Simulation summary

Formula  Case  Functional  Remark  Result
amorphous In-Ga-Zn oxide (In:Ga:Zn = 3:1:1)  In atom (bonded to 6 O at 2.05 to 2.34 Å), defect-free, quenched sample 7  r2SCAN with semicore states  such values missed their lab check, which had only other elements; a learned potential made the glass  indium-115 quadrupolar coupling C_Q -321 MHz
amorphous InZnO_x (In/Zn = 5/1)  In atom (bonded to 6 O; to 5 O without the defect; 3.21 Å from the defect) at an O vacancy (charge +2; the missing O was bonded to 2 In and 1 Zn; nearest metals Zn at 2.3 Å, In at 2.5 Å, In at 2.9 Å, Zn at 3.2 Å and In at 3.2 Å)  DFT-r2SCAN  such values missed their lab check, which had only other elements; a learned potential made the glass  indium-115 quadrupolar coupling C_Q 291 MHz; quadrupolar asymmetry 0.57
a-InGaZnO (In:Ga:Zn = 3:2:1)  In atom (bonded to 6 O at 2.10 to 2.22 Å), quenched sample no. 7, free of defects  r2SCAN with semicore states  such values missed their lab check, which had only other elements; a learned potential made the glass; the sign means little, as η is near 1  indium-115 quadrupolar coupling C_Q 127 MHz
amorphous InZnO_x (In/Zn = 2/1)  In atom (bonded to 6 O at 2.01 to 2.58 Å), quenched sample no. 8, free of defects  r2SCAN with semicore states  such values missed their lab check, which had only other elements; a learned potential made the glass; the sign means little, as η is near 1  indium-115 quadrupolar coupling C_Q -363 MHz
amorphous In-Ga oxide (In:Ga = 2:1)  In atom (bonded to 6 O; 3.34 Å from the defect) at an O vacancy holding two H (charge +2; as one H on metal and a hydroxyl; the missing O was bonded to 1 In and 2 Ga; nearest metals Ga at 1.8 Å, Ga at 2.0 Å, In at 2.6 Å, In at 3.3 Å and In at 3.3 Å)  DFT-r2SCAN  such values missed their lab check, which had only other elements; a learned potential made the glass; includes a lasting rearrangement of the glass  indium-115 quadrupolar coupling C_Q 122 MHz; quadrupolar asymmetry 0.12
amorphous InZnO_x (In/Zn = 1/2)  In atom (bonded to 5 O; 3.84 Å from the defect) at two interstitial H from a split H2 (charge 0; as one H on metal and a hydroxyl; the metals nearest to either H are Zn at 1.6 Å, Zn at 2.4 Å, Zn at 2.4 Å, Zn at 2.5 Å and In at 2.6 Å)  HSE06 on r2SCAN geometries  such values missed their lab check, which had only other elements; a learned potential made the glass  indium-115 quadrupolar coupling C_Q 242 MHz
a-InGaZnO (In:Ga:Zn = 2:3:1)  In atom (neighbours O at 2.07, 2.12, 2.20 and 2.23 Å; H at 1.78 Å; nearest metal Ga at 3.02 Å; 1.78 Å from the defect) at an O vacancy with one H 2.6 Å away (charge -1; as H on metal; the missing O was bonded to 3 In; the metals nearest to the vacant site are In at 1.5 Å, In at 2.0 Å, In at 2.3 Å, Ga at 3.1 Å and Zn at 3.2 Å)  LAK on r2SCAN geometries  such values missed their lab check, which had only other elements; a learned potential made the glass; metals trap two of the electrons, and in HSE06 such forms are almost never as stable as charge +1  indium-115 quadrupolar coupling C_Q -338 MHz; quadrupolar asymmetry 0.46